1. CuAg3 (space group Pm-3m): PET-OMAD-S (machine-learned potential) V/N 15.4 A^3/atom
2. Co2GaGe (space group Fm-3m), under biaxial strain of +3% in the (001) plane: HSE06 V/N 12.3 A^3/atom
3. Ba2SH2 (space group P-3m1): SevenNet-0 (machine-learned potential) lowest q = 0 optical phonon frequency ν_opt (minus sign if imaginary) 58.29 cm⁻¹
4. Li3PSe4 (space group Pmn21), pressure: 3 GPa: GW (G0W0@HSE06) theoretical band gap 3.69 eV
5. La2Zn3NiAl2 (space group P3m1): PET-OMat-S (machine-learned potential) G_Hill 31.93 GPa, VRH Young's modulus 82.49 GPa, stiffness matrix element C11 124.2 GPa, stiffness matrix element C12 49.48 GPa, stiffness matrix element C13 48.40 GPa, stiffness matrix element C33 73.64 GPa
6. LaYCu2Al6 (space group Amm2): HSE06 DOS within ~0.2 eV of E_F 0.216 states/eV per atom
7. CuPt-ordered In0.5Al0.5P (space group R3m), under biaxial strain of -3% in the (0001) plane, other dimensions fixed: r2SCAN lowest q = 0 optical phonon frequency ν_opt (minus sign if imaginary) 75.35 cm⁻¹
8. zincblende SiC, sheared by +1.5% between the [110] and [001] axes: r2SCAN mean nearest-neighbour distance 1.878 Å, distance from carbon to the closest atom in its first coordination shell 1.878 Å, longest C bond length in the first coordination shell 1.895 Å
9. VTa2NbC4 (space group Cmmm): r2SCAN a 6.212 Å, cell length b 8.805 Å, lattice parameter c 3.119 Å, crystal density 10.78 g cm⁻³, mean nearest-neighbour distance 2.182 Å
10. Sr2LaNi (space group P4mm): PBEsol incompressibility 26 GPa
11. YCuP (space group P-6m2): PBEsol direction-averaged resistivity scaling figure of merit (ρ_0λ) 14.08 10⁻¹⁶ Ω m², product of resistivity and electron mean free path in the ab plane 14.35 10⁻¹⁶ Ω m², ρ_0λ along c 13.58 10⁻¹⁶ Ω m², Poisson's ratio from the Hill-averaged bulk and shear moduli 0.222, polycrystalline P-wave velocity 6.223 km s⁻¹, isotropic aggregate V_S 3.722 km s⁻¹
12. L10 AgPd (space group P4/mmm), 1:1 superlattice: AM05 DOS within ~0.4 eV of E_F 0.579 states/eV per atom, intraband plasma frequency ω_p (isotropic average) 6.872 eV, free-carrier plasma energy in the ab plane 7.064 eV, c-axis unscreened plasma energy 6.471 eV, direction-averaged resistivity scaling figure of merit (ρ_0λ) 9.265 10⁻¹⁶ Ω m², product of resistivity and electron mean free path in the ab plane 8.384 10⁻¹⁶ Ω m²